MgSc2Fe (P4/mmm, No. 123), (110)-oriented surface, 6.6-Å-thick slab; MS1; density of states N(E) averaged over approximately EF ± 0.2 eV 1.196 states/eV per atom